DFT results

Calculations on trigonal S5Se5Sn2Ti3 (P3m1) (at p = 6 GPa) with rVV10 yield an atomic volume of 20 Å³/atom.